Simulation summary

* adsorbate-free Ta(110), C atom (in C2H5; bonded to 2 H and C, and to 3 Ta of the surface) of reacted ZnEt2 (split into C2H5Zn (on Ta) and C2H5 (on Ta)), adsorbate coverage of 0.81 per nm²: r2SCAN ΔSCF on r2SCAN+rVV10 geometries (remark: its lab check passed, but had no case like this; other products may be lower) binding energy of the C 1s photoemission line (zero at the Fermi level, calibrated using one measured line) 284.54 eV
* amorphous-phase InGaZnO4, Ga atom (bonded to 4 O; 3.86 Å from the defect) at an O vacancy with one H 2.1 Å away (charge -1; as H on metal; the missing O was bonded to 1 Ga and 2 Zn; the metals nearest to the vacant site are Zn at 1.4 Å, Ga at 1.6 Å, Zn at 2.8 Å, Zn at 3.4 Å and Zn at 3.6 Å): r2SCAN (remark: such values missed their lab check; a learned potential made the glass; metals trap two of the electrons, and in HSE06 such forms are almost never as stable as charge +1) ⁷¹Ga QCC (C_Q) -16.2 MHz, asymmetry parameter of the nuclear quadrupole interaction 0.87
* wet-etch step in which aqueous OH⁻ breaks the Si-Ge bond of the SiGe cluster model Si(SiH3)2(OH)-GeH3, 3 extra explicit H2O, [etchant] = 1 M, associative pathway: ωB97M-V/SMD//B3LYP-D4 (remark: this method missed its lab check; no saddle was found, so a constrained structure stands in for it) Gibbs free energy change ΔG on going from the separated reactants to the second TS (Si–Ge scission) at 25 °C -0.1 kJ mol⁻¹
* sphalerite zinc telluride, point defect Er_Zn, atoms exchanged with reservoirs of the pure elements: HSE06 (remark: the guest's 4f shell is frozen; not checked against measurements) formation energy with the Fermi level at midgap -0.59 eV, preferred defect charge q with the electron chemical potential at mid-gap 1 e, charge-state +1 formation energy (EF at the VB maximum) -1.75 eV, charge-state -1 formation energy (EF at the VB maximum) 2.46 eV
* vitreous Al2SiO5, reaction Al-O + NH3 → Al-NH2 + H-O of one molecule with one Al-O bond, single typical site: bond length 1.8 Å, Al under attack with 4 O neighbors, departing O with 3 Al neighbors and angles to the bond of 123° and 127°: r2SCAN+rVV10 (remark: a learned potential made the glass) calculated supercell bandgap at the Γ point prior to insertion of the molecule 4.51 eV, calculated Eg (supercell, Γ, pre-reaction complex) 4.59 eV
* N diffusion along the coincidence interface of Ru(0001) with Ti-terminated TiN(111), domain-matched at 16:13 surface unit cells, 13.9° twist, TiN carrying strains of 0.3% and 0.3%: PBEsol (remark: the same calculation in r2SCAN missed its lab check; an idealized interface) activation energy for migration of interstitial N along [2-1-10] 2.53 eV, activation energy for migration of interstitial N along [01-10] 2.53 eV
* amorphous Si3N4 with 4.3 NH2 and 4.3 NH per nm², C atom (in a molecule with no bond to the surface; bonded to N and 2 C) of intact adsorbed aniline, coverage 0.86 per nm²: r2SCAN+rVV10 (remark: one small patch, and a learned potential made the glass; the surface is metastable, as it has a lower form) carbon–nitrogen bond length 1.39 Å, C–C bond length 1.40 Å, Δz above the uppermost heavy atom of the adsorbate-free surface 1.2 Å
* 4H-silicon carbide [P63mc], pair made of interstitial H and vanadium on the Si site, at the k site of Si, total magnetic moment 0 μ_B for q = +2 and 1 μ_B for q = +1: r2SCAN ΔQ (+2/+1) 1.41 amu^½ Å, maximum atomic displacement between charge states +2 and +1 0.32 Å
* molybdenum disilicide (MoSi2) [I4/mmm], Si_Mo-V_Mo pair: r2SCAN (remark: this method missed its lab check on diffusion in compounds; may not be converged with the cell's size) effective defect formation energy in the stoichiometric compound at 300 °C 6.00 eV
* InGaZnO4 (R3m) with Tl on 11.1% of the Zn sites (1.4×10²¹ cm⁻³), crystal with Ga and Zn in separate layers, periodic array of neutral dopants, at the undoped r2SCAN lattice, no spin-orbit coupling: LAK on r2SCAN geometries (remark: the same calculation in HSE06 missed its lab check) calculated electron-induced band gap change in the pristine host (jellium model, equal carrier density) 0.017 eV, absorption-edge blueshift for the pristine host with as many added electrons and a uniform compensating background 1.343 eV, optical effective mass m*_opt of the dopant-free host with as many extra electrons and a uniform neutralizing background 0.465 m0, unscreened Drude plasma energy with the dopants replaced by jellium at the same free-electron density 2.01 eV
* (01-12)-oriented InF3 surface, top In atom (originally bonded to 6 F) carrying 2 tfac (the surface has 2 F fewer; tfac = trifluoroacetylacetonate), lateral cell area of 1.17 nm²: r2SCAN+rVV10 (remark: a state may be metastable) QTAIM charge of the In atom 2.20 e, Q_Bader(ligands, total) -1.30 e, In atom outward displacement 0.19 Å, shortest In-surface bond distance, d_min 2.07 Å, number of bonds still linking the In atom to the surface 4
* lutetium-doped HfO2, monoclinic P21/c polymorph, 6.25% cation-site substitution, 1.56% of O sites vacant as compensation, 0% biaxial strain relative to the polar phase's (111) plane, lowest-energy orientation for this phase, one Hf30Lu2O63 SQS cell: HSE06 on r2SCAN+rVV10 geometries (remark: not checked against measurements; the monoclinic phase is strongly distorted) calculated bandgap (counting any defect levels) 5.3 eV